DFT results

According to rev-vdW-DF2, CH2CHC(O)CHCHCHCH on Ni(111) (remark: this method missed its lab check; close to its periodic image, so may depend on the cell's size) has a formation energy (gas-phase references: CH4, H2O, H2) of 6.54 eV.
At the CCSD(T)//ωB97X-D3(BJ) level, the ionizing electron–GeCl(OH) collision producing GeCl + OH⁺ + 2e in the gas phase (remark: not checked against measurements) shows a thermodynamic threshold (T = 0 K) of 17.41 eV.
At the LDA level, an antiparallel bilayer of InSe sliding from AbbA BaaB to AbbA CbbC stacking (sites lettered from the bottom, anions in capitals) (remark: not checked against measurements) shows a lattice parameter fixed to that of the isolated monolayer of 3.951 Å, a sliding barrier (out of AbbA CbbC stacking) of 24.71 meV per unit cell, a sliding barrier per area (out of AbbA CbbC stacking) of 1.828 meV/Å², a sliding barrier (out of AbbA BaaB stacking) of 16.95 meV per unit cell and a peak interlayer shear stress (out of AbbA CbbC stacking) of 425 MPa.
At the ωB97X-D3(BJ) level, the reactant complex of the gas-phase ligand exchange Al(CH3CH(CH3)O)(CH3)2 + SiH2Cl2 → Al(CH3)2Cl + SiH2ClOCH(CH3)2 (singlet spin state) shows a ΔS(298 K, 1 bar) relative to separated reactants of -209.1 J/(mol K), an additional inter-reactant Al–Si bond distance of 2.74 Å, an Al-Si Mayer bond order (extra bond between the reactants) of 0.17, an additional inter-reactant Al–H bond distance of 1.68 Å, an Al-H Mayer bond order (extra bond between the reactants) of 0.50 and a net Hirshfeld charge on the first reactant moiety of 0.12 e.
At the r2SCAN level, interstitially dissolved carbon at the asymmetric 86° boundary between (8 -9 1 5) and (4 -3 -1 -15) facing planes in hcp ruthenium (position 17 in the MLIP stability order of 84 sites (most stable = 1), coverage of 0.97 solute atoms per nm²) shows a d_min(C-Ru) of 1.98 Å, a net atomic charge of the C solute from Bader analysis of -0.79 e and a carbon solute atomic volume from Voronoi tessellation of 9.9 Å3.
According to optB86b-vdW on r2SCAN geometries, Mg solute in TaSi2 in P6_222 (rich limits from the elemental reference phases or the onset of spontaneous vacancy formation, neglecting secondary compound phases) (remark: not checked against measurements) has a Ta-rich equilibrium activation enthalpy of interstitial diffusion, with its most stable site as the zero of energy of 5.56 eV and a Si-rich equilibrium activation enthalpy of interstitial diffusion, with its most stable site as the zero of energy of 4.93 eV.
According to r2SCAN+rVV10 on rescaled rev-vdW-DF2 geometries, Ge in place of one Al atom in the top plane of the Al-terminated NiAl(100) surface (remark: the same calculation in rev-vdW-DF2 missed its lab check on pure metals) has a segregation energy ΔE_seg referenced to a like site 5.7 Å beneath the surface (negative values favour this site) of -0.89 eV.
At the harmonic transition-state theory on r2SCAN+rVV10//rev-vdW-DF2 level, the reaction Zr(N(CH3)2)4* → Zr(N(CH3)2)3* + N(CH3)2* on Si-terminated ZrSi2(021) (axes c < a < b) (remark: the same calculation in rev-vdW-DF2 missed its lab check on barriers) shows a lg(k_fwd/s⁻¹) at 200 °C of 9.5, a lg(k_fwd/s⁻¹) at 300 °C of 10.2, a lg(k_fwd/s⁻¹) at 400 °C of 10.6, a log10 of the reverse reaction rate per site in s⁻¹ at unit coverages and 300 °C of 0.9 and a log10 γ at 300 °C, γ = reaction probability per gas-surface collision of 0.0.
According to r2SCAN+rVV10, vacancy-compensated Y-doped Hf0.5Zr0.5O2 in the antipolar Pbca structure, 6.25% Y on cation sites, 1.56% V_O on O sites (εxx = εyy = -3% referred to the polar phase's (001) plane, this phase's own lowest-energy orientation, one SQS realization, Hf15Zr15Y2O63) (remark: not checked against measurements) has a theoretical energy band gap (counting any defect levels) of 3.93 eV.
According to HSE06 (partly with r2SCAN force constants) + T-matrix and Boltzmann transport, As_i in diamond-cubic Ge (charge state -1, free-carrier scattering neglected) (remark: the same calculation in r2SCAN missed its lab check on dopants that give free carriers; from a small supercell, whose images affect the defect strongly) has a κL at 300 K with 1 × 10¹⁷ defects/cm³ of 66.3 W/mK, a phonon heat conductivity for 1 × 10¹⁸ defects per cubic centimetre at 300 K of 64.7 W/mK, a phonon thermal conductivity at 300 K and a defect density of 1 × 10¹⁹ cm⁻³ of 55.2 W/mK, a κ_latt(300 K) at a defect concentration of 1×10²⁰ cm⁻³ of 31.9 W/mK and a phonon thermal conductivity at 300 K and a defect density of 1 × 10²¹ cm⁻³ of 11.9 W/mK.
At the RPBE//rev-vdW-DF2 level, the surface reaction acac(ads) → CH3C(O)CHC(CH2)O(ads) + H(ads) on Pt(111) (acac: acetylacetonate) shows a forward activation barrier from the adsorbed reactant of 0.92 eV.
According to r2SCAN+rVV10, the short-circuited Ru(0001)/Pca2_1-Hf0.5Zr0.5O2(111)/Ru(0001) heterostructure (6 cation planes thick, ordered alloy, hcp Ru strained to fit the film, abrupt single-domain model, polarization counted from cubic fluorite, with 1/2 O added and 1/2 H added for each outermost cation at its top interface, polarized toward the top interface, at the interface that the polarization points toward) (remark: not checked against measurements; the film became distorted at an interface; the film reconstructed here) has an interfacial H–Ru contact density (H in the film, Ru in the electrode) of 2.2 per nm², a minimum d(H–Ru) across the interface (film H, electrode Ru) of 1.64 Å, an average H(film)–Ru(electrode) contact distance of 1.64 Å, an interfacial O–Ru contact density (O in the film, Ru in the electrode) of 11.0 per nm², a minimum d(O–Ru) across the interface (film O, electrode Ru) of 1.96 Å and an average O(film)–Ru(electrode) contact distance of 2.16 Å.
At the PBEsol + Boltzmann transport level, bcc W(100) under a thin melt-quenched Al2O3 layer (layer of 50 atoms per nm², mean of 2 samples, 161 Å² surface cell) (remark: the same calculation in r2SCAN missed its lab check; a learned potential made the layer; the bare face reconstructs in this cell) shows a diffuse scattering fraction 1 - p (0 for specular scattering) of 0.820 and an excess resistivity × film thickness per surface, thick-film limit of 14.20 μΩ cm nm.
At the optB88-vdW//r2SCAN+rVV10 level, the reaction Ru(EtCp)* + H2 → RuH* + EtCpH on amorphous SiO2 with 4.1 OH per nm², carrying the product of O-H* + Ru(EtCp)(dmpd) → O-Ru(EtCp)* + Hdmpd (cell footprint 1.45 nm²) (remark: not checked against measurements; one patch of a glass that a learned potential made; the precursor's own reaction is doubtful; the reference surface isn't in its lowest form; the reference surface relaxed to a lower form; the slab has a lower form) shows a reaction energy with the products still adsorbed, referenced to the separated reactants of -0.01 eV.
According to r2SCAN+rVV10//rev-vdW-DF2, the reaction IrCp(CO)2(g) + 5 HCOOH(g) → Ir(s) + 12 CO(g) + 15/2 H2(g) (remark: this method missed its lab check, putting depositions too far uphill) has a ΔEel for the reaction of 13.96 eV, a ΔG_rxn (200 °C, each gas at 1 bar) of 2.90 eV, a ΔG_rxn (300 °C, each gas at 1 bar) of 1.03 eV and a ΔG_rxn (400 °C, each gas at 1 bar) of -0.85 eV.
At the optB88-vdW//rev-vdW-DF2 level, NH3(a) → NH2(a) + H(a) on the Rh(111) surface with a preadsorbed chlorine density of 4.0 atoms/nm² (1.01 nm² of surface per periodic cell) (remark: not checked against measurements) shows a reaction energy with each species adsorbed separately of 0.53 eV.
According to rev-vdW-DF2 with HSE06 band edges, Cl_i in 3R-MoS2 (Δμi = 0 for all elements, relative to the elemental phases) (remark: a lower state may be missing; not converged with the cell's size; not checked against measurements) has a midgap formation energy of 2.67 eV and a most stable charge state with the Fermi level at midgap of -1 e.
According to r2SCAN, interstitial H in amorphous In-Ga-Zn oxide (In:Ga:Zn = 4:2:3) (charge -1, as a hydroxyl whose O is bonded to In at 2.15 Å, In at 2.26 Å, with the next O 2.19 Å from H) (remark: a learned potential made the glass; this method's wavenumbers just missed their lab check) has a harmonic O–H bond-stretching wavenumber of 3614 1/cm, an oxygen–hydrogen bond length of 0.973 Å and a q_Bader(H) of 0.59 e.
According to RPBE on r2SCAN+rVV10 geometries, one Pb atom on free-standing graphene with a Stone-Wales defect (remark: the same calculation in r2SCAN+rVV10 missed its lab check) has an E_bind at the most favourable binding site, free-atom reference, positive when bound of 0.58 eV, a ΔETS for atom permeation, referenced to the gas-phase atom of 7.90 eV, an energy at the most stable site relative to an adatom on the pristine sheet of -0.61 eV and an energy relative to an adatom on the pristine sheet at the transition state for passing through of 7.87 eV.
According to LDA on r2SCAN+rVV10 geometries, a free-standing (100) film of 6 cation layers cut from θ (C2/m) Al2O3 (indexed on a 11.8 × 2.9 × 5.6 Å cell, 2×1 cell, with 1 × (O added as a peroxide) on each face per 33 Å² cell) (remark: not checked against measurements) has a surface formation energy (mean of both faces, relative to the crystal and free O2 at 0 K) of 1.19 J m⁻², an energy relative to bulk corundum (α phase, R-3c) and isolated O2 at 0 K of 328.9 meV per cation, an energy of the crystal that it was cut from relative to the bulk α (corundum, R-3c) phase of 127.8 meV per cation, an energy of the peroxide-bearing film minus that of the bare film and the O2 consumed, per added O of 0.556 eV and a magnitude of the vacuum-level offset between the two faces of 0.00 eV.
At the LAK ΔSCF on r2SCAN geometries level, a Zn atom (neighbours O at 1.89, 1.92 and 1.92 Å; nearest metal Zn at 3.06 Å; 2.65 Å from the defect) at an O vacancy (charge +2; the missing O was bonded to 1 In and 3 Zn; nearest metals In at 2.3 Å, Zn at 2.4 Å, Zn at 2.5 Å, Zn at 2.7 Å and Zn at 3.3 Å) in amorphous ternary oxide containing indium and zinc in a mole ratio of 1 to 2 (remark: not checked against measurements; a learned potential made the glass; without the cell's charged background, about 0.2 eV higher per unit of positive charge) shows a Zn 2p core-level shift (CLS) from the mean Zn binding energy in the pristine film of 0.63 eV.
According to LAK on r2SCAN geometries, an O atom (bonded to 2 In and 1 Zn; 3.76 Å from the defect) at an O vacancy holding two H (charge 0; as two H on metals; the missing O was bonded to 2 In, 1 Ga and 1 Zn; nearest metals In at 2.0 Å, Ga at 2.3 Å, In at 2.5 Å, Zn at 2.5 Å and Zn at 3.4 Å) in amorphous InGaZnO4 of low density (4.75 g/cm³) (remark: such values missed their lab check; a learned potential made the glass) has a C_Q(¹⁷O) of 4.44 MHz.
At the rev-vdW-DF2 level, SiF2I2* → SiF2I* + I* on Ni/Si-terminated NiSi(111) (remark: not checked against measurements) shows a reaction energy with each species adsorbed separately of -1.69 eV.
At the harmonic transition-state theory on r2SCAN+rVV10//rev-vdW-DF2 level, breakdown of CH3C(CH2)(CH3)N already adsorbed on molybdenum (111) into CH3C(CH3)N* and CH2* (remark: the same calculation in rev-vdW-DF2 missed its lab check on barriers) shows a lg(k_fwd/s⁻¹) at 200 °C of 5.4, a lg(k_fwd/s⁻¹) at 300 °C of 6.8, a lg(k_fwd/s⁻¹) at 400 °C of 7.8 and a log10 of the reverse reaction rate per site in s⁻¹ at unit coverages and 300 °C of 4.6.
At the r2SCAN-D4/SMD//B3LYP-D4 level, the wet-chemical oxidation of the Si-H bond in a Si(GeH3)F2-H cluster representing SiGe by aqueous HO2⁻ (microsolvated by 3 additional H2O, c(etchant) = 1 mol/L, oxidation in multiple steps) (remark: this method missed its lab check; no saddle was found, so a constrained structure stands in for it) shows a first transition-state free energy referenced to the reactants at infinite separation (silicon–oxygen bond formation, 25 °C) of 26.6 kJ/mol.
According to B3LYP-D4/C-PCM with no outer waters, aqueous [Rh(OH)(H2O)5]²⁺ (octahedral, singlet) has a length of the O–H bond to the most positive H atom of 0.975 Å, a zero-point vibrational energy of 374.7 kJ/mol and a CN of Rh of 6.
According to rev-vdW-DF2//r2SCAN+rVV10, the reaction Hf* + 4 F* + 2 Si(CH3)3(OCH3)(g) → Hf vacancy + HfF2(OCH3)2(g) + 2 SiF(CH3)3(g) at a top Hf atom (originally bonded to 5 F and 1 O) on amorphous HfO2 with 6.7 F per nm² (1.19 nm² cell) (remark: r2SCAN+rVV10 missed its lab check on which materials etch; one patch of a glass that a learned potential made; the surface is metastable, as it has a lower form) has an overall reaction energy per removed atom of 3.15 eV.
According to PBE0-D3(BJ)//ωB97X-D3(BJ), the gas-phase dissociative electron attachment e⁻ + TaCl4(acac) → TaCl3(acac) + Cl⁻ (acac: acetylacetonato) (remark: not checked against measurements) has a thermodynamic threshold (T = 0 K) of 0.12 eV.
According to transition-state theory on rev-vdW-DF2//r2SCAN+rVV10, the reaction Si(nBu)(OH)3 → Si(nBu)(OH)2* + OH* (Si(nBu)(OH)3 = butyltrihydroxysilane) on W(110) (clean surface) (1.13 nm² supercell, gas pressure 10 Pa) (remark: this method missed its lab check on sticking probabilities; the adsorbed molecule has a nearly broken bond; the product can fall back, so it assumes a further step that takes 1 s) has a log10 of the net rate per site in s⁻¹ at 150 °C, for this reaction in the absence of competing ones of 4.3, a log10 of the net rate per site in s⁻¹ at 250 °C, for this reaction in the absence of competing ones of 4.3, a log10 of the net rate per site in s⁻¹ at 350 °C, for this reaction in the absence of competing ones of 2.8 and a log10 of the net rate per site in s⁻¹ at 450 °C, for this reaction in the absence of competing ones of 0.2.
At the harmonic transition-state theory on r2SCAN+rVV10//rev-vdW-DF2 level, the dissociation of Al(N(CH3)2)2(acac)* into Al(N(CH3)2)(acac)* and N(CH3)2* on Al/Rh-terminated RhAl(110) (acac: acetylacetonate) (remark: the same calculation in rev-vdW-DF2 missed its lab check on barriers) shows a lg(k_fwd/s⁻¹) at 200 °C of 8.4, a lg(k_fwd/s⁻¹) at 300 °C of 9.5, a lg(k_fwd/s⁻¹) at 400 °C of 10.2, a log10 of the reverse reaction rate per site in s⁻¹ at unit coverages and 300 °C of 4.7 and a log10 γ at 300 °C, γ = reaction probability per gas-surface collision of 0.0.
At the scalar-relativistic CCSD(T) level, an isolated pair of neutral Li and Ba atoms (lowest electronic state found, relative to the separate atoms) (remark: not checked against measurements) shows an interatomic potential energy U(r) at r = 2.6 Å of 0.730 eV, an interatomic potential energy U(r) at r = 2.8 Å of 0.379 eV and an interatomic potential energy U(r) at r = 3 Å of 0.054 eV.
According to PBEsol + Boltzmann transport with electron-phonon scattering, NaCl-type ScAs (remark: the same calculation in r2SCAN missed its lab check on Hall coefficients for a constant mean free path) has a normal Hall coefficient at 295 K (low field, negative for n-type conduction) of 1.94 ×10⁻¹⁰ m³/C and a μ_Hall (T = 295 K, e-ph scattering only) of 14 cm²/Vs.